{"compound": "orthorhombic La-Co-In compound La7Co2In2", "space_group": "Cmmm", "method": "r2SCAN meta-GGA", "Vzz at the Co nucleus [×10²¹ V/m²]": -6.80, "ηQ(Co)": 0.82, "absolute value of eQV_zz/h at the cobalt nucleus [MHz]": 69.1, "frequency of the uppermost Co NQR line [MHz]": 13.8, "Vzz at the In nucleus [×10²¹ V/m²]": 6.09, "ηQ(In)": 0.28}
{"compound": "monoclinic yttrium molybdenum gallium carbide (Y4Mo2Ga3C3)", "space_group": "C2/c", "method": "r2SCAN meta-GGA", "mean Bader charge on yttrium atoms [e]": 1.67, "mean Bader charge on molybdenum atoms [e]": 0.85, "mean Bader charge on gallium atoms [e]": -0.96, "mean Bader charge on carbon atoms [e]": -1.83}